First-principles data

Crystal & System & Method & Remark & Activation barrier from the adsorbed reactant [eV] \\
\hline
reaction Ru(acac)3* → Ru(CH3C(O)CHC(CH2)O)(acac)2* + H* on Ru(0001) precovered with 12.6 Si per nm² & 1.59 nm² cell, acac: acetylacetonate & optB88-vdW//rev-vdW-DF2 & the same calculation in rev-vdW-DF2 missed its lab check on clean surfaces' barriers; the surface itself rearranges; an adsorbed state may be short-lived; the layer has a lower arrangement that the search missed; the barrier may be far too high, as the path may not begin at the reactant's lowest pose; the layer rearranges into a lower form than its reference; the search may have missed a lower arrangement of the layer; only an estimate, as no saddle converged & 0.51 \\
CH₂CH* dissociation to C₂H₂* + H* at the (321) surface of molybdenum & - & RPBE//rev-vdW-DF2 & - & 0.10 \\